Simulation summary

Task: estimate the HSE06 result for Mg6ZnAl in Amm2.
Answer: volume 21 Å³ per atom